Calculated properties

hydroxylated m-HfO2(001) slab with 7.6 bridge-bonded OH per nm² of surface, surface O atom (bonded to 2 Hf, and to Hf of the adsorbate; 0.1 Å below the adsorbate-free surface's top heavy atom; O-Hf 2.13 to 2.15 Å, O-adsorbate Hf 2.00 Å) beside the adsorbed product of the step O-H* + O-Hf(NMe2)3* → (O)2Hf(NMe2)2* + HNMe2 (earlier: Hf(NMe2)4 binds at O-H and loses NMe2 as HNMe2), θ = 0.95 nm⁻² / r2SCAN ΔSCF on r2SCAN+rVV10 geometries (remark: its lab check passed, but had no case like this; the product may have lower forms) / O 1s BE (vs. E_vac of the adsorbate-free surface, one-point calibration to experiment): 535.86 eV / O 1s CLS relative to the substrate component: 0.55 eV / initial-state contribution to the O 1s core-level shift relative to the substrate peak: 0.42 eV / O 1s final-state shift vs. the substrate line: 0.13 eV